First-principles data

a shorted capacitor of tetragonal (P4mm) BaTiO3 (001) between TiC(001) electrodes, 17 cation planes thick, ending in BaO, rock-salt TiC strained to fit the film, abrupt single-domain model, at the interface that the polarization points toward / r2SCAN+rVV10 (remark: not checked against measurements; the electrode is strained by up to 8.2%) / Ba(film)–Ti(electrode) contacts per unit interface area 31.8 per nm² / shortest Ba(film)–Ti(electrode) distance 3.12 Å / average Ba(film)–Ti(electrode) contact distance 3.87 Å / Ba(film)–C(electrode) contacts per unit interface area 25.4 per nm² / shortest Ba(film)–C(electrode) distance 3.43 Å / average Ba(film)–C(electrode) contact distance 3.43 Å